the second intermediate in the aqueous cleavage of the Si-O bond of SiF3-OSi(OH)3 (a cluster model of SiO2) by HF with H3PO4, 3 further explicit waters, etchant at 1 mol/L, its parts already together, associative path; at this point: adduct; ωB97M-V/SMD//B3LYP-D4; Wiberg bond order between the central Si and the leaving O: 0.56; IAO atomic charge at the Si centre: 1.98 e; IAO charge q(O) of the leaving atom: -1.04 e
one platinum atom on an unsupported 1H-MoTe2 monolayer with a pair of tellurium vacancies stacked directly above one another in the two faces; r²SCAN+rVV10 (remark: not checked against measurements; a trap on the path costs more to leave; leaving the opening costs more); out-of-plane migration barrier through the layer from the landing site: 0.43 eV
a-HfO2 (6.7 OH/nm²), reaction O-H* + Ru(EtCp)(NC4H4) → O-Ru(NC4H4)* + EtCpH (Ru(EtCp)(NC4H4) = (ethylcyclopentadienyl)(pyrrolyl)ruthenium), 1.19 nm² cell, gas at 10 Pa; transition-state theory on rev-vdW-DF2//r²SCAN+rVV10 (remark: this method missed its lab check on sticking probabilities; one patch of a glass that a learned potential made; with estimated vibrations); log10 of the net rate per site in s⁻¹ at 150 °C, ignoring competing reactions: -13.7; log10 of the net rate per site in s⁻¹ at 250 °C, ignoring competing reactions: -9.1; log10 of the net rate per site in s⁻¹ at 350 °C, ignoring competing reactions: -7.8; log10 of the net rate per site in s⁻¹ at 450 °C, ignoring competing reactions: -7.1
Mo [Im-3m], under a constant hydrostatic pressure of 8 GPa, in tension along [111], other stresses relaxed, stress and strain counted from the hydrostatic state; GGA-PBEsol (remark: not checked against measurements); tensile σ_ideal (first true-stress peak): 35.4 GPa; critical engineering strain ε_c at peak tensile stress: 22.5 %
B1 TiC (001)–FCC Ir (111) contact, listed from the bottom up, matched at 11:16 surface cells, strained by up to 1%, each crystal's close-packed rows turned from the last one's by 4°; RPBE (remark: the same calculation in r2SCAN missed its lab check; an idealized interface); work of adhesion of Ir on TiC: 2.31 J m⁻²
reduced-density amorphous InGaZnO4 (ρ = 5.53 g cm⁻³), O atom (bonded to 2 In and 1 Zn; 3.23 Å from the defect) at an O vacancy holding one H (charge +1; as H on metal; the missing O was bonded to 3 In and 1 Ga; nearest metals Ga at 1.9 Å, In at 2.5 Å, In at 2.5 Å, In at 2.6 Å and Ga at 3.3 Å); r²SCAN (remark: not checked against measurements; a learned potential made the glass; without the cell's charged background, about 0.2 eV higher per unit of positive charge; with the core hole its sign may differ); O 1s XPS binding energy shift (initial-state approximation) referenced to the mean of all O sites in the defect-free film: -0.40 eV; initial-state O 1s core-level shift (CLS) from the same atom's binding energy in the pristine structure: -0.03 eV
wurtzite AlN [P63mc], O on N's site next to a vacancy of N, charge +1, spin 1/2, about Cs symmetry, nucleus: Al with 3 N at 1.85 to 1.86 Å and 1 O at 1.90 Å, 3.19 Å from the atom with the most spin; HSE06 (remark: the isotropic part lacks core polarization); ²⁷Al isotropic hyperfine coupling constant: 11.5 MHz; ²⁷Al dipolar hyperfine coupling b (A_∥ = a_iso + 2b): 1.32 MHz
bare Si(100), with buckled dimers (p(2×2)), etch step (*Si)2(*SiCl)SiCl → the surface without it + SiCl2(g) (SiCl2 leaving, with its neighbour's Cl; once the site has reacted with 1 Cl2), 1.18 nm² cell; HSE06-D3(BJ)//r²SCAN+rVV10 (remark: r2SCAN+rVV10 missed its lab check on desorption; for the first to leave a perfect terrace); ΔE_r for forming the separated products: 5.75 eV; desorption energy (E_des) of the gas-phase product: 2.81 eV
polar o-phase (Pca21) Hf0.5Zr0.5O2 (111) film with 6 layers of metal ions and vacuum on both sides, polar axis c, Hf and Zr in alternate planes, with 1 × (OH⁻ added on the positive face and H⁺ added on the negative face) per 45 Å² cell; PBEsol on r²SCAN+rVV10 geometries (remark: not checked against measurements); γ_surf (mean of both faces, relative to the crystal and free H2O at 0 K): 1.0 J m⁻²; energy with respect to the bulk monoclinic (P21/c) phase and isolated H2O at 0 K: 283.3 meV per cation; relative energy of the parent bulk polymorph, referenced to bulk monoclinic P21/c: 55.2 meV per cation; E_ads per charge pair put on the faces of the bare film by taking up H2O (negative if favourable): -2.344 eV
amorphous InGaZnO_x (In/Ga/Zn molar ratio 4/2/3), O atom (bonded to 2 In, 1 Ga and 1 Zn; 2.23 Å from the defect) at an O vacancy holding two H (charge +2; as one H on metal and a hydroxyl; the missing O was bonded to 2 In and 2 Ga; nearest metals Ga at 1.8 Å, Ga at 2.2 Å, In at 2.4 Å, In at 2.5 Å and Zn at 3.5 Å); r²SCAN (remark: such values missed their lab check; a learned potential made the glass; the sign means little, as η is near 1); oxygen-17 quadrupolar coupling C_Q: -3.00 MHz; asymmetry parameter of the nuclear quadrupole interaction: 0.99
amorphous In-Ga-Zn oxide (In:Ga:Zn = 1:2:1), O atom (bonded to 4 In; 2.58 Å from the defect) at an O vacancy (charge +2; the missing O was bonded to 2 In and 1 Ga; nearest metals Ga at 2.0 Å, In at 2.0 Å, In at 2.9 Å, In at 3.4 Å and Ga at 3.5 Å); LAK on r²SCAN geometries (remark: such values missed their lab check; a learned potential made the glass; includes a lasting rearrangement of the glass; the sign means little, as η is near 1); oxygen-17 quadrupolar coupling C_Q: -3.26 MHz
bare C54-TiSi2(001), reacted AlMe2Cl (inserted into a surface bond), coverage 0.64 per nm²; r²SCAN on r²SCAN+rVV10 geometries (remark: the thin slab distorts; the surface is metastable, as it has a lower form; other products may be lower); post-adsorption work function φ: 3.83 eV
surface reaction C2H2_ads → CHC_ads + H_ads on NiSi(111), Ni/Si termination; harmonic transition-state theory on r²SCAN+rVV10//rev-vdW-DF2 (remark: the same calculation in rev-vdW-DF2 missed its lab check on barriers); log10(k_1/s⁻¹), forward step, T = 200 °C: -6.0; log10(k_1/s⁻¹), forward step, T = 300 °C: -2.6; log10(k_1/s⁻¹), forward step, T = 400 °C: -0.2; log10 k_b (s⁻¹ per site, unit coverages) at 300 °C: 2.8; log10 of the fraction of gas-phase collisions with the surface that lead to reaction at 300 °C: 0.0
transformation of surface-bound Cp into surface-bound CHCHCHCHCH on Ru(10-11); RPBE//rev-vdW-DF2 (remark: not checked against measurements); ΔE_rxn (species adsorbed separately): -0.07 eV
one Bi atom on suspended single-layer 1T-HfSe2 with a closest-spaced pair of V_Se, one per face, where it lands; r²SCAN+rVV10 (remark: this method missed its lab check); out-of-plane distance from the center plane of the sheet: 1.96 Å
SiIOC(CH3)(CHC(CH3)(O))* → acac* + SiI* on the Si-terminated IrSi(011) surface (b < a < c), acac: acetylacetonate; harmonic transition-state theory on r²SCAN+rVV10//rev-vdW-DF2 (remark: the same calculation in rev-vdW-DF2 missed its lab check on barriers; a much lower path may exist); log10(k_1/s⁻¹), forward step, T = 200 °C: -1.5; log10(k_1/s⁻¹), forward step, T = 300 °C: 1.3; log10(k_1/s⁻¹), forward step, T = 400 °C: 3.2
wurtzite ZnO, F-for-O substitution, charge +1, atom: Zn with 3 O at 1.92 to 1.93 Å and 1 F at 2.17 Å, 2.2 Å from the defect; r²SCAN ΔSCF (remark: such values missed their lab check, which had only other elements); E_B(Zn 2p) − E_B(Zn 2p, perfect crystal): 0.98 eV; initial-state contribution to the Zn 2p core-level shift relative to the perfect crystal: 0.94 eV; final-state term of the Zn 2p CLS (referenced to the defect-free bulk): 0.04 eV
Sc,Nb-codoped polar orthorhombic HfO2 (Pca2₁) with 12.5% Sc and 12.5% Nb on the cation sites, stress-free, one quasi-random Hf24Sc4Nb4O64 cell, uniform polarization reversal with the polar and spacer layers swapping roles; HSE06 on r²SCAN+rVV10 geometries; calculated electronic band gap (at the transition state): 4.9 eV
one As atom filling a single Nb vacancy 3.3 Å beneath the Si-terminated (10-12) facet of NbSi2; rev-vdW-DF2 (remark: this method missed its lab check on pure metals; metastable, as a structure with a displaced host atom lies lower); substitution energy E_sub with AsH3 gas minus 3/2 H2 as the As reservoir and solid Nb as the Nb reservoir: 3.03 eV
fragmentation of surface-bound SiIOCH(CH2N(CH3)2)(CH3) into SiI and 1-dimethylamino-2-propanolate (dmap) adsorbates on δ-Ni2Si(100) with nickel termination (lattice constants b < a < c), dmap: 1-dimethylamino-2-propoxide; rev-vdW-DF2 (remark: further bonds break past the saddle); breaking O-Si bond distance at the TS: 2.55 Å; imaginary frequency of the transition state (magnitude, rigid slab): 65 cm⁻¹; net atomic Bader charges summed over the adsorbate in the transition state: -0.38 e; ΔE_ZPE‡ for the forward reaction: -0.04 eV
gaseous WO2(OH)(OtBu), name: (tert-butoxo)(hydroxo)dioxotungsten; ωB97M-V//ωB97X-D3(BJ); energy change of the cation on relaxation from the neutral geometry: -0.75 eV
La2Rh2Cd [P4/mbm], r2SCAN structure; r²SCAN + Boltzmann transport with a constant mean free path (remark: this method missed its lab check); initial slope dρ_H/dB of the ordinary Hall resistivity for B ∥ a at 295 K (negative if electron-like): -2.85 ×10⁻¹⁰ m³/C; ordinary part of the weak-field Hall coefficient at 295 K for H//c (R_H < 0 if electron-like): -6.17 ×10⁻¹⁰ m³/C; low-field ordinary Hall constant at 295 K, averaged over field directions (positive if hole-like): -3.96 ×10⁻¹⁰ m³/C
Mo(110) under a methylated silica monolayer that faces it with 4 metal-bound oxygens per Si8O12 cell, a model of a low-k dielectric; r²SCAN+rVV10 (remark: not checked against measurements; an idealized interface); energy gained as the hydroxylated monolayer bonds to the metal and releases H2 (positive if favorable): 1.217 J/m²
CI3⁻ formation by gas-phase elimination of atomic I from CI4⁻; ωB97M-V//ωB97X-D3(BJ) (remark: not checked against measurements); fragmentation energy at 0 K: 1.24 eV